First-principles data

1. Cs3PrNd2Te6 in C2/m, No. 12: r2SCAN+rVV10 effective mass of holes in the a direction 0.42 m_0, hole effective mass along [010] 0.42 m_0, hole effective mass perpendicular to the ab plane 2.4 m_0
2. SrLaAgTe3 in P21/m, No. 11: r2SCAN+rVV10 hole effective mass along [010] 0.29 m_0, hole effective mass at 5 degrees from the direction perpendicular to the bc plane 5.1 m_0, m* of holes at 5° from the c-axis 19 m_0
3. Ba2SiP2 in P21/c, No. 14: r2SCAN+rVV10 hole effective mass at 3 degrees from the direction perpendicular to the bc plane 0.58 m_0, m* of holes at 3° from the c-axis 0.79 m_0, hole effective mass along [010] 1.1 m_0
4. Na3Mg2OsO6 in C2/m, No. 12: r2SCAN effective hole mass along a direction 2° from the a axis 1.7 m_0, mh at 2° to the (001) plane normal 10 m_0, hole effective mass along [010] 16 m_0
5. KMoCl6 in Cm, No. 8: r2SCAN+U+rVV10 hole effective mass along [010] 16 m_0, effective hole mass along a direction 2° from the a axis 26 m_0
6. C18H12Cl4 in P21/c, No. 14: r2SCAN+rVV10 hole effective mass along [010] 5.9 m_0, mh at 4° to the (001) plane normal 6.1 m_0, effective hole mass along a direction 4° from the a axis 12 m_0
7. C10H16 in P-421c: r2SCAN+rVV10 effective mass of holes in the a–b plane 2.5 m_0, mh* along c 7.3 m_0
8. Sc7Cl12 in R3: r2SCAN effective mass of holes in the a–b plane 38 m_0, mh* along c 28 m_0
9. MgV8(PO4)12 in P1, No. 1: r2SCAN+U effective hole mass along a direction 3° from the a axis 11 m_0, hole effective mass at 3° from the b axis 28 m_0
10. Lu15ScO24 in C2, No. 5: r2SCAN hole effective mass at 13 degrees from the direction perpendicular to the bc plane 3.3 m_0, m* of holes at 13° from the c-axis 4.1 m_0, hole effective mass along [010] 4.2 m_0
11. CsPaH2Br8 in P-1, No. 2: r2SCAN+rVV10 effective mass of holes at 3° to the ac-plane normal 2.8 m_0, effective hole mass along a direction 4° from the a axis 3.6 m_0, mh at 6° to the (001) plane normal 12 m_0
12. TiV3O9 in Cc, No. 9: r2SCAN+U hole effective mass along [010] 5.0 m_0, effective hole mass along a direction 14° from the a axis 6.7 m_0, mh at 14° to the (001) plane normal 7.8 m_0
13. TlTa(PO4)2 in C2/m, No. 12: r2SCAN m*h (10° off [10−1]) 2.9 m_0, hole effective mass along [010] 6.0 m_0, m*h (12° off [101]) 8.1 m_0
14. Ba2Bi2O7 in Imma, No. 74: r2SCAN mh* along c 1.1 m_0, hole effective mass along [010] 2.9 m_0, effective mass of holes in the a direction 9.0 m_0
15. Sr11Ru4O24 in I41/a, No. 88: r2SCAN effective mass of holes in the a–b plane 19 m_0, mh* along c 18 m_0
16. BaWO2F4 in P2/c, No. 13: r2SCAN hole effective mass at 3 degrees from the direction perpendicular to the bc plane 16 m_0, hole effective mass along [010] 46 m_0
17. Ag2HfF7 in C2/c, No. 15: r2SCAN effective mass of holes in the a direction 3.6 m_0, hole effective mass along [010] 7.3 m_0, hole effective mass perpendicular to the ab plane 20 m_0
18. VO(S2O7)(SO4) in P-1, No. 2: r2SCAN+rVV10 m*h (3° off [1−10]) 2.3 m_0, effective hole mass along a direction 27° from the a axis 25 m_0
19. C14H12AgN3O5 in P-1, No. 2: r2SCAN+rVV10 effective hole mass along a direction 3° from the a axis 21 m_0, mh* along c 31 m_0
20. PSe in C2/m: r2SCAN+rVV10 m*h (25° off [10−1]) 0.50 m_0, hole effective mass along [010] 0.73 m_0, m*h (13° off [101]) 1.4 m_0
21. KAl(CO3)2 in R-3, No. 148: r2SCAN effective mass of holes in the a–b plane 5.9 m_0
22. BiZn2ScO6 in R3, No. 146: r2SCAN effective mass of holes in the a–b plane 3.9 m_0, mh* along c 5.5 m_0
23. Ca3In2As4 in C2/c, No. 15: r2SCAN+rVV10 m*h (22° off [101]) 0.15 m_0, m*h (12° off [10−1]) 0.50 m_0, hole effective mass along [010] 0.51 m_0
24. NaSb3F10 in P63, No. 173: r2SCAN effective mass of holes in the a–b plane 9.7 m_0, mh* along c 4.2 m_0